Simulation summary

According to r²SCAN, Gd- and Nb-codoped o-ZrO₂ (Pca2₁), Gd at 12.5% and Nb at 12.5% of the cation sublattice (cell and ions relaxed to zero stress, single Zr₂₄Gd₄Nb₄O₆₄ SQS cell) has a one third of the trace of the static dielectric tensor at fixed strain of 31.2, a static dielectric constant along the long a axis at fixed strain of 23.3, a static relative permittivity εr along the b axis at constant strain of 32.6 and a static dielectric tensor component ε33 at fixed strain, with 3 along the polar axis c of 37.5.

At the LDA level, HfO₂:Ce (6.25 cat%) in the monoclinic P21/c phase (lattice-matched to the polar phase's (001) plane under -1% biaxial strain, own minimum-energy orientation, cation disorder from a single Hf₃₀Ce₂O₆₄ SQS) (remark: not checked against measurements) shows a one third of the trace of the static dielectric tensor at fixed strain of 17.9, a clamped out-of-plane static dielectric constant with the long axis normal to the film and the 2-fold axis in-plane of 15.2, a mean electronic dielectric constant of 5.17, an ε_min^S (static, smallest principal value) of 15.0, an intermediate principal clamped static permittivity ε^S of 18.7 and a largest principal static εr at constant strain of 20.0.

At the r²SCAN level, t-phase Hf₀.₅Zr₀.₅O₂ (P42/nmc) with 3.12% Mg (cation-site basis) and 1.56% compensating O vacancies (O-site basis) (lattice-matched to the polar phase's (111) plane under +2% biaxial strain, own minimum-energy orientation, cation disorder from a single Zr₁₆Hf₁₅MgO₆₃ SQS) (remark: the same calculation in r2SCAN+rVV10 missed its lab check; the tetragonal cell is distorted, and is tetragonal only on average) shows a one third of the trace of the static dielectric tensor at fixed strain of 28.6, a strain-clamped static relative permittivity normal to the film, c axis at about 55° to the normal of 27.6, an ε_min^S (static, smallest principal value) of 20.2, an intermediate principal clamped static permittivity ε^S of 31.4 and a largest principal static εr at constant strain of 34.1.

According to GGA-PBEsol, defective SrHfO₃ in the perovskite structure with 1 O vacancy and 1 Hf-site Ca per 8 f.u. (most stable configuration found, fully relaxed, P1 symmetry, pseudocubic a ≤ b ≤ c, clamped single-domain values at 0 K) (remark: the same calculation in r2SCAN+rVV10 missed its lab check; the cell is polar, so this may be a frozen ferroelectric's response) has a mean zero-frequency dielectric permittivity ε(0) of 32.2, a zero-frequency relative permittivity along a of 35.6, a static permittivity εb of 33.1 and a static dielectric constant along c of 28.0.

At the HSE level, polar Pca2₁ Hf₀.₅Zr₀.₅O₂ with cation-site Ta and anion-site N fractions of 6.25% and 3.12% respectively (cell and ions relaxed to zero stress, single Hf₁₅Zr₁₅Ta₂O₆₂N₂ SQS cell) shows a one third of the trace of the static dielectric tensor at fixed strain of 23.4, a static dielectric constant along the long a axis at fixed strain of 20.1, a static relative permittivity εr along the b axis at constant strain of 25.3 and a static dielectric tensor component ε33 at fixed strain, with 3 along the polar axis c of 24.8.

According to GGA-PBEsol, monoclinic (P21/c) Hf0.5Zr0.5O2 with La on 6.25% of the cation sites and compensating vacancies on 1.56% of the O sites (clamped to the polar phase's (001) plane at -1% biaxial strain, in its own lowest orientation, one quasi-random Hf15Zr15La2O63 cell) (remark: not checked against measurements) has a one third of the trace of the static dielectric tensor at fixed strain of 19.6, a clamped out-of-plane static dielectric constant with the long axis normal to the film and the 2-fold axis in-plane of 16.8, a mean electronic dielectric constant of 5.15, an ε_min^S (static, smallest principal value) of 16.5, an intermediate principal clamped static permittivity ε^S of 20.7 and a largest principal static εr at constant strain of 21.6.

At the GGA-PBEsol level, Ba₃Zr₂O₇ (Ruddlesden-Popper) ((001) film at -2% biaxial strain, space group Ccce, the ideal Ruddlesden-Popper cell's axes a ≤ b, single domain at 0 K and fixed strain) (remark: not checked against measurements) shows a mean zero-frequency dielectric permittivity ε(0) of 35.2, a static k value in the film thickness direction of 27.3, a zero-frequency relative permittivity along a of 39.2, a static permittivity εb of 39.2 and a static dielectric constant along c of 27.3.

According to r2SCAN+rVV10, tetragonal (P42/nmc) HfO2 with Gd on 3.12% of the cation sites and F on 1.56% of the anion sites (stress-free, one quasi-random Hf31GdO63F cell) (remark: this method missed its lab check; the cell is held, and may deform if free; functionals disagree widely) has a one third of the trace of the static dielectric tensor at fixed strain of 93.6, an ε_min^S (static, smallest principal value) of 17.6, an intermediate principal clamped static permittivity ε^S of 118.8 and a largest principal static εr at constant strain of 144.4.

At the LDA level, monoclinic (P21/c) ZrO2 with Gd on 6.25% of the cation sites and compensating vacancies on 1.56% of the O sites (clamped to the polar phase's (111) plane at +2% biaxial strain, in its own lowest orientation, one quasi-random Zr30Gd2O63 cell) (remark: not checked against measurements) shows a one third of the trace of the static dielectric tensor at fixed strain of 20.5, a static κ normal to the film at fixed strain, with the long axis about 55° and the 2-fold axis about 55° off the film normal and the normal in the obtuse angle of 20.9, a mean electronic dielectric constant of 5.38, an ε_min^S (static, smallest principal value) of 17.8, an intermediate principal clamped static permittivity ε^S of 21.5 and a largest principal static εr at constant strain of 22.3.

According to LDA, aluminum-doped HfO₂ in the polar Pca2_1 phase, Al on 6.25% of cation sites with compensating V_O on 1.56% of O sites ((111) film, equibiaxial strain +1%, one SQS realization, cell contents Hf₃₀Al₂O₆₃) (remark: not checked against measurements) has a one third of the trace of the static dielectric tensor at fixed strain of 23.2, a low-frequency dielectric constant along the growth direction at constant strain of 24.3, a mean electronic dielectric constant of 5.05, a static dielectric constant along the long a axis at fixed strain of 19.7, a static relative permittivity εr along the b axis at constant strain of 24.2 and a static dielectric tensor component ε33 at fixed strain, with 3 along the polar axis c of 25.6.

According to HSE, tetragonal (P42/nmc) HfO2 with Sc on 6.25% of the cation sites, compensating vacancies on 1.56% of the O sites and uncompensated vacancies on 1.56% of the O sites (stress-free, one quasi-random Hf30Sc2O62 cell) (remark: the same calculation in r2SCAN+rVV10 missed its lab check; the tetragonal cell is distorted, and is tetragonal only on average) has a one third of the trace of the static dielectric tensor at fixed strain of 28.2, an ε_min^S (static, smallest principal value) of 19.8, an intermediate principal clamped static permittivity ε^S of 28.6 and a largest principal static εr at constant strain of 36.2.

According to HSE, monoclinic (P21/c) Hf₀.₅Zr₀.₅O₂ where La and Si occupy 6.25% and 3.12% of the cation sites and compensating vacancies occupy 1.56% of the O sites (cell and ions relaxed to zero stress, single Zr₁₅Hf₁₄La₂SiO₆₃ SQS cell) has a one third of the trace of the static dielectric tensor at fixed strain of 19.0, an ε_min^S (static, smallest principal value) of 16.1, an intermediate principal clamped static permittivity ε^S of 19.5 and a largest principal static εr at constant strain of 21.5.